DFT results

Compound  Symmetry  Method  Result
tetragonal Ca2YZn3  #123  r²SCAN  hyperbolic bandwidth 0.00 eV; average interband ε₂ between 800 and 2500 nm 22
tetragonal CaPt2Sn2  #129  r²SCAN  ρλ along the worst axis 43.8 ×10⁻¹⁶ Ω m²
K2Ac2RhO7  R-3c  r²SCAN  magnetization M 0.00 μ_B/atom
Mn2Fe  Cmcm  r²SCAN  average QTAIM atomic volume of Mn 12.8 Å^3; average QTAIM atomic volume of Fe 13.2 Å^3
orthorhombic YNi4Zn  #65  r²SCAN  B0 151 GPa
SrMg30NiO32  P4/mmm  r2SCAN+U  nearest-neighbour Mg–O distance 1.95 angstrom; nearest-neighbour Ni–O distance 2.10 angstrom; nearest-neighbour Sr–O distance 2.30 angstrom
monoclinic NiPt3Te8  #12  r2SCAN+rVV10  ΔEf -0.38 eV per atom
Nb2Co3Si  P63/mmc  r²SCAN  magnitude of CQ(Co) 15.9 MHz; highest NQR transition frequency for Co 3.17 MHz; EFG Vzz (Si) -1.75 ×10²¹ V/m²; EFG asymmetry parameter η at the Si site 0.00
monoclinic Y3Pd2Cu4  #12  r²SCAN  λ at the reflectance dip 570 nm; minimum reflectance of the dip 46 %
Pd3Au2Bi  P-3m1  r²SCAN  mean Bader effective charge QB of Pd -0.09 e; mean Bader effective charge QB of Au -0.21 e; mean Bader effective charge QB of Bi 0.69 e
NiRh2O4  I41md  r2SCAN+U  nearest-neighbour Ni–O distance 1.97 angstrom; nearest-neighbour Rh–O distance 2.04 angstrom
orthorhombic V6Mn5Ir  #71  r2SCAN+SOC  MAE per unit volume 1.34 MJ/m³; magnetocrystalline energy 0.12 meV per magnetic atom; μ₀M_spin 0.09 T